| formula | system | theory | remark | quadrupole coupling C_Q of ¹⁷O [MHz] |
|---|---|---|---|---|
| amorphous InGaZnO4 | O atom (bonded to 2 Ga and 1 Zn; 2.63 Å from the defect) at interstitial H (charge -1; as H on metal; nearest metals Zn at 1.6 Å, Zn at 1.7 Å, Zn at 3.0 Å, Ga at 3.1 Å and Zn at 3.2 Å) | HSE06 on r²SCAN geometries | such values missed their lab check; a learned potential made the glass; usually not the lowest form at this charge | 5.83 |